DFT results

As measured, bulk NaBr (NaCl structure, Fm-3m) has a band gap of 7.5 eV (approximate value). rock salt NaBr(110) in Fm-3m (film thickness 10.6 Å) was studied in HSE06, where its calculated minimum direct band gap equals 4.723 eV.
When bulk CdS (P63mc) is measured, the band gap is 2.4 eV (bulk). Within PBE, the (11-20) surface of wurtzite CdS in P63mc (4.1 Å film) is found to have a calculated minimum direct band gap of 2.540 eV.